Crystal; Space group; System; Method; Distance between Li and its nearest neighbor O in the 0 charge state [Å]
HZO; Cmmm, orthorhombic; interstitial lithium atom; r2SCAN meta-GGA; 1.87